CaVF4 (C2/c) by r²SCAN+U => magnetisation 0.46 T
AgPu4O12 (C2/m) by r2SCAN => magnetisation 0.29 T, spin polarisation at Fermi level 100 %
Mg2Ru2Ga (P4/mbm) by r2SCAN => magnetisation 0.21 T, spin polarisation at Fermi level -30 %
RbSrCrCl6 (P-31c) by r²SCAN+U+rVV10 => magnetisation 0.13 T